ordered Ba0.5Sr0.5Si2 [#10] by HSE06 hybrid DFT (remark: doubtful: it includes the strain energy of another functional's geometry) => mixing energy relative to BaSi2 and SrSi2 in the P-3m1 structure 3.296 meV per atom